Calculated properties

PBEsol predicts that the band of the C-H stretch of CH bonded to two C and O (one mode per cell) at the reacting site after the step O-SiMe3* + AlMe2(OiPr) → O-AlMe(OiPr)* + SiMe4 (earlier: SiMe3(NMe2) binds at O-H and loses NMe2 as HNMe2) on α-cristobalite SiO2(101) with 4.9 single silanols per nm² (1.6 nm² cell) (remark: the product may have lower forms) has a mean bond distance of the stretching bonds of 1.112 Å.

PBEsol predicts that the band of the Mo-Si stretch of Si bonded to Mo and three Si (mixed with the motion of the slab's own bonds; one mode per cell) at the reacting site after the step Si-H* + Mo(NtBu)2(NMe2)2 → Si-Mo(NtBu)2(NMe2)* + HNMe2 on H-terminated Si(100)-(2×1) (one H per dimer atom) (computational cell 1.2 nm² in area) (remark: the product may have lower forms) has a mean bond distance of the stretching bonds of 2.621 Å.

r²SCAN+rVV10 gives the band of the Ti-O stretch of O bonded to Hf and Ti (mixed with the bend of OH bonded to two Hf; one mode per cell) at the reacting site after the step O-H* + TiCl4 → O-TiCl3* + HCl on hydroxylated monoclinic HfO2(-111), with 2.3 terminal OH and 2.3 bridging OH per nm² (1.3 nm² cell) (remark: the product may have lower forms) a mean bond distance of the stretching bonds of 1.731 Å, a longitudinal interatomic force constant (Cartesian IFC) of the bond of 25.6 eV/Å² and an assigned motion's contribution to the vibrational band of 60 %.

PBEsol predicts that the band of the symmetric C-H stretch of CH2 bonded to two C (one mode per cell) at the reacting site after the step N-H* + Ru(EtCp)(dmpd) → N-Ru(EtCp)* + Hdmpd (dmpd = 2,4-dimethylpentadienyl) on β-Si3N4(0001) with NH2 and NH coverages of 6.0 and 6.0 nm⁻² (computational cell 1.5 nm² in area) (remark: the product may have lower forms) has a mean bond distance of the stretching bonds of 1.110 Å.

PBEsol predicts that the band of the symmetric C-H stretch of CH3 bonded to three Rh (one mode per cell) at the reacting site after the step InMe3 → InMe2* + Me* on bare Rh(111) (1.0 nm² cell) (remark: the product may have lower forms) has a mean bond distance of the stretching bonds of 1.137 Å.

rev-vdW-DF2 predicts that the band of the Si-C stretch of CH3 bonded to Mg and Si (mixed with the symmetric Si-C stretch of CH3 bonded to Si; one mode per cell) at the reacting site after the step SiMe3(NMe2) → SiMe3* + NMe2* on bare MgO(100) (computational cell 1.4 nm² in area) (remark: the product may have lower forms) has a mean bond distance of the stretching bonds of 1.922 Å.

PBEsol gives the band of the antisymmetric Mo-C stretch of C bonded to three Mo, O and W (the highest in wavenumber of 3 such; one mode per cell) at the reacting site after the step W(CO)6 → W(CO)5* + CO* on clean Mo(110) surface (computational cell 1.1 nm² in area) (remark: the product may have lower forms) a mean bond distance of the stretching bonds of 2.155 Å.

rev-vdW-DF2 predicts that the band of the Al-O stretch of O bonded to Al, Ga and In (mixed with the In-O stretch of O bonded to Al, Ga and In; one mode per cell) at the reacting site before the step O-AlMe(OiPr)* + H2O → O-Al(OH)(OiPr)* + CH4 (earlier: AlMe2(OiPr) monomer binds at O-H and loses Me as CH4) on InGaZnO4 (amorphous, surface OH: 6.9 nm⁻²) (computational cell 1.2 nm² in area) (remark: one small patch, and a learned potential made the glass) has a mean bond distance of the stretching bonds of 1.799 Å.

r²SCAN+rVV10 predicts that the band of the antisymmetric C-H stretch of CH3 bonded to C (the lower in wavenumber of 2 such; 2 modes per cell) at the reacting site after the step Ru(dmbd)(CO)3 → Ru(dmbd)(CO)2* + CO* (dmbd = 2,3-dimethylbutadiene) on bare W(110) (1.1 nm² cell) (remark: the product may have lower forms) has a mean bond distance of the stretching bonds of 1.095 Å and a longitudinal interatomic force constant (Cartesian IFC) of the bond of 29.1 eV/Å².

r²SCAN+rVV10 gives the band of the C-H stretch of CH bonded to two C and Ir (the higher in wavenumber of 2 such; 4 modes per cell) at the reacting site after the step RuCp2 → Ru(C5H5)* + C5H5* on clean Ir(111) surface (computational cell 1.0 nm² in area) (remark: the product may have lower forms) a mean bond distance of the stretching bonds of 1.084 Å and a longitudinal interatomic force constant (Cartesian IFC) of the bond of 32.8 eV/Å².

r²SCAN+rVV10 gives the band of the antisymmetric Mo-O stretch of O bonded to two Al and Mo (mixed with the skeletal bend at Al bonded to six O; one mode per cell) at the reacting site before the step O-H* + (O)2MoF4* → (O)3MoF3* + HF (earlier: MoF6 binds at O-H and loses F as HF, then the grafted group loses F as HF to another O-H) on hydroxyl-terminated α-Al2O3(0001) (15.3 μ-OH/nm²) (computational cell 1.4 nm² in area) a mean bond distance of the stretching bonds of 1.849 Å and a longitudinal interatomic force constant (Cartesian IFC) of the bond of 18.1 eV/Å².

r²SCAN+rVV10 predicts that the band of the O-H stretch of weakly hydrogen-bonded OH bonded to three La (the higher in wavenumber of 2 such; one mode per cell) at the reacting site before the step O-HfCl3* + H2O → O-HfCl2(OH)* + HCl (earlier: HfCl4 binds at O-H and loses Cl as HCl) on hydroxylated (0001) surface of hexagonal La2O3 with 10.0 OH groups per square nanometer (computational cell 1.2 nm² in area) (remark: one of several forms of this termination) has a mean bond distance of the stretching bonds of 0.966 Å, a longitudinal interatomic force constant (Cartesian IFC) of the bond of 48.1 eV/Å² and a H-bond contact distance between H and Cl of 2.78 Å.